{"compound": "one Mg atom replacing one Sc atom 4.8 Å under the Sc-terminated (010) face of ScSi", "system": "axes labelled so that c < a < b", "method": "r2SCAN+rVV10 on rescaled rev-vdW-DF2 geometries", "remark": "the same calculation in rev-vdW-DF2 missed its lab check on pure metals; run without spin, though it may be magnetic", "substitution energy (Mg taken from solid Mg, Sc returned to solid Sc) [eV]": 1.84}
{"compound": "Sc in place of one Mo atom 2.4 Å below the Si-terminated hexagonal MoSi2(10-11) surface", "method": "rev-vdW-DF2", "remark": "this method missed its lab check on pure metals", "substitution energy (Sc taken from solid Sc, Mo returned to solid Mo) [eV]": 0.41, "segregation energy (from the like site 4.6 Å deep, negative if this site is favored) [eV]": 0.04}
{"compound": "Pd-for-W substitution in amorphous Ru46W28N26", "system": "average over sites", "method": "RPBE on r2SCAN geometries", "remark": "not checked against measurements; a learned potential made the glass; only 2 sites gave a value", "substitution energy (against bulk Pd and bulk W) [eV]": 1.27}
{"compound": "Ni on one N site 0.8 Å below the N-terminated ε-TaN(10-11) surface", "system": "Ni displaced from the lattice site after relaxation", "method": "rev-vdW-DF2", "remark": "this method missed its lab check on pure metals", "substitution energy (Ni taken from ferromagnetic solid Ni, N returned to gaseous NH3 minus 3/2 H2) [eV]": 1.86, "segregation energy (from the like site 4.8 Å deep, negative if this site is favored) [eV]": -3.74}
{"compound": "P-for-Ta substitution in amorphous Ta50Si20N30", "system": "average over sites", "method": "RPBE on r2SCAN geometries", "remark": "not checked against measurements; a learned potential made the glass", "substitution energy (against bulk P and bulk Ta) [eV]": 1.60}
{"compound": "Zr_Si in WSi2(112) (tetragonal phase, Si termination, depth 2.5 Å)", "method": "r2SCAN+rVV10 on rescaled rev-vdW-DF2 geometries", "remark": "the same calculation in rev-vdW-DF2 missed its lab check on pure metals; metastable, as a structure with a displaced host atom lies lower", "substitution energy (Zr taken from solid Zr, Si returned to solid Si) [eV]": 1.27, "segregation energy (from the like site 4.4 Å deep, negative if this site is favored) [eV]": -0.23}
{"compound": "one Mg atom filling a single Ni vacancy 1.4 Å beneath the Al-terminated (100) facet of NiAl", "method": "rev-vdW-DF2", "remark": "this method missed its lab check on pure metals; the clean slab may be magnetic", "substitution energy (Mg taken from solid Mg, Ni returned to ferromagnetic solid Ni) [eV]": 1.89}
{"compound": "Pd in place of one Si atom in the top plane of the Si-terminated IrSi(011) surface", "system": "axes b < a < c", "method": "RPBE on rescaled rev-vdW-DF2 geometries", "remark": "the same calculation in rev-vdW-DF2 missed its lab check on pure metals", "substitution energy (Pd taken from solid Pd, Si returned to solid Si) [eV]": 1.73}
{"compound": "In_Si in NiSi(010) (Ni/Si-terminated, site depth 5.0 Å)", "system": "cell edges b₀ < a₀ < c₀", "method": "rev-vdW-DF2", "remark": "this method missed its lab check on pure metals", "substitution energy (In taken from gaseous InH3 minus 3/2 H2, Si returned to solid Si) [eV]": -0.70}
{"compound": "one As atom filling a single Zr vacancy 4.3 Å beneath the Si-terminated (021) facet of ZrSi2", "system": "axes labelled so that c < a < b", "method": "rev-vdW-DF2", "remark": "this method missed its lab check on pure metals", "substitution energy (As taken from gaseous AsH3 minus 3/2 H2, Zr returned to solid Zr) [eV]": 3.60}
{"compound": "substitutional W impurity at a lattice site 4.4 Å beneath the (10-11) surface of Ru", "method": "RPBE on rescaled rev-vdW-DF2 geometries", "remark": "the same calculation in rev-vdW-DF2 missed its lab check on pure metals", "substitution energy (W taken from solid W, Ru returned to solid Ru) [eV]": -0.26}
{"compound": "W in place of one Ti atom 1.0 Å below the Si-terminated C49-TiSi2(021) surface", "system": "axes a < c < b", "method": "RPBE on rescaled rev-vdW-DF2 geometries", "remark": "the same calculation in rev-vdW-DF2 missed its lab check on pure metals; the real surface would probably be partly covered by its own adatoms", "substitution energy (W taken from solid W, Ti returned to solid Ti) [eV]": 1.06, "segregation energy (from the like site 4.5 Å deep, negative if this site is favored) [eV]": -0.40}
{"compound": "Ni(100) (FM state) with Hf on one Ni site 1.7 Å deep", "method": "r2SCAN+rVV10 on rescaled rev-vdW-DF2 geometries", "remark": "the same calculation in rev-vdW-DF2 missed its lab check on pure metals", "substitution energy (Hf taken from solid Hf, Ni returned to ferromagnetic solid Ni) [eV]": -1.04, "segregation energy (from the like site 5.2 Å deep, negative if this site is favored) [eV]": -0.16}
{"compound": "Ti5Si3(0001) slab with one Ir atom substituted at the Si site 2.6 Å below its Si/Ti-terminated surface", "method": "rev-vdW-DF2", "remark": "this method missed its lab check on pure metals; not fully relaxed", "substitution energy (Ir taken from solid Ir, Si returned to solid Si) [eV]": 0.37}
{"compound": "Nb_Rh in RhAl(110) (Al/Rh-terminated, site depth 2.3 Å)", "method": "rev-vdW-DF2", "remark": "this method missed its lab check on pure metals", "substitution energy (Nb taken from solid Nb, Rh returned to solid Rh) [eV]": 2.48, "segregation energy (from the like site 4.3 Å deep, negative if this site is favored) [eV]": -0.75}
{"compound": "substitutional Mn impurity at a lattice site 0.7 Å beneath the (111) surface of Mo", "method": "rev-vdW-DF2", "remark": "this method missed its lab check on pure metals", "substitution energy (Mn taken from a free Mn atom, Mo returned to solid Mo) [eV]": -3.80, "segregation energy (from the like site 5.2 Å deep, negative if this site is favored) [eV]": -0.50}